{"compound": "Zr(NEtMe)4 adsorbed on Ge(100)-(2×1), with one Cl on each dimer atom", "system": "molecular adsorption, coverage 0.39 nm⁻²", "method": "HSE06-D3//r²SCAN+rVV10", "remark": "not checked against measurements; the gap nearly closes, so it's sensitive to the cell and method; at best metastable, as a reacted form is lower in r2SCAN+rVV10", "adsorption energy (negative if bound) [eV]": -0.71}
{"compound": "CH3C(CH2)OH on the Al-terminated (100) surface of NiAl", "method": "RPBE//rev-vdW-DF2", "remark": "the same calculation in rev-vdW-DF2 missed its lab check", "adsorption energy E_ads (negative = bound) [eV]": -1.31, "E_f [CH4(g)/H2O(g)/H2(g) reference] [eV]": 2.41}
{"compound": "Ru(CO)5 on NH-precovered Ru(0001) (7.5 NH/nm²)", "system": "supercell area of 1.59 nm²", "method": "rev-vdW-DF2", "remark": "this method missed its lab check on clean surfaces; a ligand is bound by another atom than usual; an adsorbed state may be short-lived; it may split as it lands; the layer has a lower arrangement that the search missed", "adsorption energy E_ads (negative = bound) [eV]": -4.39, "E_ads − E_ads(clean surface), positive if weaker [eV]": 0.16}
{"compound": "Ir(acac)(CO)2 adsorbed on Ir(211) precovered with 2.2 Si per nm²", "system": "1.82 nm² cell, acac: acetylacetonate", "method": "RPBE//rev-vdW-DF2", "remark": "the same calculation in rev-vdW-DF2 missed its lab check on clean surfaces", "adsorption energy E_ads (negative = bound) [eV]": -0.93}
{"compound": "NiCp(NO) adsorbed on Ni-terminated δ-Ni2Si(100) (axes b < a < c) precovered with 5.7 CH3 per nm²", "system": "supercell area of 1.05 nm²", "method": "optB88-vdW//rev-vdW-DF2", "remark": "the same calculation in rev-vdW-DF2 missed its lab check on clean surfaces; the layer rearranges into a higher form than its reference, and a lower one may exist", "adsorption energy E_ads (negative = bound) [eV]": -1.73}
{"compound": "Si2Cl6* on Si-terminated CoSi2(111) at a preadsorbed EtCp coverage of 2.7 nm⁻²", "system": "supercell area of 1.49 nm²", "method": "optB88-vdW//rev-vdW-DF2", "remark": "the same calculation in rev-vdW-DF2 missed its lab check on clean surfaces", "adsorption energy E_ads (negative = bound) [eV]": -0.62}
{"compound": "H2 adsorbed on Mo(321) precovered with 2.4 acac per nm²", "system": "1.67 nm² cell, acac: acetylacetonate", "method": "RPBE//rev-vdW-DF2", "remark": "the same calculation in rev-vdW-DF2 missed its lab check on clean surfaces; it may split as it lands", "adsorption energy E_ads (negative = bound) [eV]": -0.12}
{"compound": "SiF4 adsorbed on the clean β-Ga2O3(010) surface", "system": "molecular adsorption, coverage 0.73 nm⁻²", "method": "HSE06-D3//r²SCAN+rVV10", "remark": "not checked against measurements; the surface is metastable, as it has a lower form; at best metastable, as a reacted form is lower in r2SCAN+rVV10", "adsorption energy (negative if bound) [eV]": -2.15}
{"compound": "SiCl4 adsorbed on Si-terminated C54-TiSi2(111) precovered with 10.3 Cl per nm²", "system": "1.36 nm² cell", "method": "r²SCAN+rVV10//rev-vdW-DF2", "remark": "the same calculation in rev-vdW-DF2 missed its lab check on clean surfaces; the surface itself rearranges; the layer rearranges into a lower form than its reference; an adsorbed state may be short-lived; the layer has a lower arrangement that the search missed; may include a further rebuilding of the surface", "adsorption energy E_ads (negative = bound) [eV]": -0.42, "E_ads − E_ads(clean surface), positive if weaker [eV]": -0.03}
{"compound": "H2O2* on Rh(111) with C5H5 preadsorbed at 1.9 nm⁻²", "system": "supercell area of 1.57 nm²", "method": "r²SCAN+rVV10//rev-vdW-DF2", "remark": "the same calculation in rev-vdW-DF2 missed its lab check on clean surfaces; the slab's lower magnetic state isn't used", "adsorption energy E_ads (negative = bound) [eV]": -0.85}
{"compound": "Al(CH3)3* on Al-terminated RuAl(100) at a preadsorbed EtCp coverage of 2.5 nm⁻²", "system": "supercell area of 1.61 nm²", "method": "optB88-vdW//rev-vdW-DF2", "remark": "the same calculation in rev-vdW-DF2 missed its lab check on clean surfaces", "adsorption energy E_ads (negative = bound) [eV]": -0.87}
{"compound": "HI on Al/Cu-terminated θ-CuAl2(101)", "method": "rev-vdW-DF2", "remark": "this method missed its lab check; some starts fell apart, so it may be short-lived", "adsorption energy E_ads (negative = bound) [eV]": -0.30}